Calculated properties

crystal	symmetry	theory	theoretical smallest direct band-gap energy E$_{g}$,dir [eV]	theoretical fundamental gap including spin–orbit effects [eV]
RbGaH$_{3}$	Imm2, orthorhombic	HSE06 hybrid DFT	4.36	4.04
C$_{19}$H$_{16}$ClNO$_{3}$	P2$_{1}$, monoclinic	HSE06 hybrid DFT	3.23	3.15